Calculated properties

| compound | symmetry | system | method | remark | result |
|---|---|---|---|---|---|
| SrCu2O3 | Cmmm | Cl-on-O substitution (ClO) (6-fold site), on 1 of 18 sublattice sites | GGA-PBEsol | - | density of states within about 0.4 eV of the Fermi level 0.314 states/eV per atom |
| Mg2Sc2CoPd7Ga4 | C2 | intermediate defect pair | r2SCAN meta-GGA | - | density of states within about 0.4 eV of the Fermi level 0.431 states/eV per atom; spin polarisation near the Fermi level -5.77 %; net spin moment of the cell 3.5 μB; largest spin moment on one atom 1.668 μB; interaction energy of the pair (negative for attraction) 0.033 eV |
| PdAgSn4 | P4/mmm | Pb-on-Sn substitution (PbSn), on 1 of 16 sublattice sites | SG4 | doubtful | density of states within about 0.4 eV of the Fermi level 0.476 states/eV per atom |
| WRuIr2O8 | Cmm2 | neutral Ir vacancy (VIr) (site 2 of 2), 24 atoms per supercell | GGA-PBEsol | - | density of states within about 0.4 eV of the Fermi level 0.456 states/eV per atom |
| Pd6AuAg | P4/mmm | - | r2SCAN+SOC | - | density of states within about 0.4 eV of the Fermi level 1.098 states/eV per atom |
| CaRhN | P42/mmc | - | GGA-PBEsol | - | density of states within about 0.4 eV of the Fermi level 0.430 states/eV per atom |
| AgPd11Cu4B2 | P4/mmm | intermediate defect pair | r2SCAN+rVV10 | - | density of states within about 0.4 eV of the Fermi level 0.444 states/eV per atom |
| TiMo3S2Te6 | P3m1 | Se-on-Te substitution (SeTe) (site 1 of 6), on 1 of 24 sublattice sites | DFT-LDA | - | density of states within about 0.4 eV of the Fermi level 0.299 states/eV per atom |
| AgIn3Sn2S8 | R3m | Pb-on-Sn substitution (PbSn) (6-fold site), on 1 of 4 sublattice sites | HSE06 hybrid DFT | - | density of states within about 0.4 eV of the Fermi level 0.012 states/eV per atom |
| LaIr2SnGe | Cmme | Co-on-Ir substitution (CoIr) (5-fold site), on 1 of 12 sublattice sites | r2SCAN meta-GGA | - | density of states within about 0.4 eV of the Fermi level 0.564 states/eV per atom |
| Rh2NiZn3 | P-3m1 | - | HSE06 hybrid DFT | - | density of states within about 0.4 eV of the Fermi level 0.298 states/eV per atom |
| Ru4Pt | P63/mmc | Au-on-Pt substitution (AuPt), 16.7% Au-doped | vdW-DF | - | density of states within about 0.4 eV of the Fermi level 0.967 states/eV per atom |
| PtCo3Ge4 | Pm | - | GGA-PBEsol | - | density of states within about 0.4 eV of the Fermi level 0.615 states/eV per atom |
| CaMn2As2 | P-3m1 | - | GGA-PBEsol | - | density of states within about 0.4 eV of the Fermi level 0.496 states/eV per atom; largest spin moment on one atom 3.301 μB |
| LaPdSi | P213 | - | HSE06 hybrid DFT | - | density of states within about 0.4 eV of the Fermi level 0.417 states/eV per atom; shear modulus (Hill average) 28.39 GPa; Young's modulus (Hill average) 77.45 GPa; elastic constant C11 119.1 GPa; elastic constant C12 83.06 GPa; elastic constant C44 38.49 GPa |
| LaRh2P2 | Cmme | Hf-on-La substitution (HfLa), on 1 of 6 sublattice sites | HISS | - | density of states within about 0.4 eV of the Fermi level 0.244 states/eV per atom |